Simulation summary

At the vdW-DF level, tetragonal KI3 (potassium triiodide) [I4/mmm] shows a mean magnitude of the group velocity on the Fermi surface of 3.600 10⁵ m/s.
According to DFT-PBEsol, orthorhombic FeCoNi2 [Pmmm] has a unit-cell parameter a of 2.440 Å, a unit cell dimension b of 3.550 Å, a cell length c of 4.889 Å, a crystallographic density Dx of 9.103 g/cc, a nearest-neighbor distance averaged over all atoms of 2.423 Å and a minimum first-shell distance around Ni of 2.405 Å.
According to SevenNet-l3i5 (machine-learned potential), tetragonal MgLa2O4 [I4/mmm] has a ΔEf of -3.2 eV per atom.
According to DFT-PBE, tetragonal TiW3Co8 [P-4m2] (at the lattice parameters of TiNb3Co8) (remark: doubtful: the run may have ended in a false, metastable or unconverged electronic or spin state) has a magnetic moment of 0.0 μB/atom.
At the DFT-PBE level, hexagonal CsAlSiO4 [P6_3] (remark: doubtful: it includes the strain energy of another functional's geometry) shows a ΔEf of -2.7 eV per atom.
According to DFT-PBE, NiPd [Pm-3m] has a mean density of states in a window of roughly ±0.2 eV centred on EF of 1.488 states/eV per atom, a mean magnitude of the group velocity on the Fermi surface of 2.715 10⁵ m/s, a spin polarization ratio near the Fermi energy of -63.71 %, a maximum local spin moment of 0.803 μB and an energy difference ΔE with respect to the P4/mmm phase of 39.41 meV per atom.
At the TASK level, tetragonal LuOI (lutetium oxyiodide) [P4/nmm] (-1% equibiaxial strain in (001)) shows a calculated energy gap of 4.9 eV.
According to DFT (LDA), monoclinic ordered GeS0.25Se0.75 [Pm] has a calculated min. direct gap of 0.781 eV.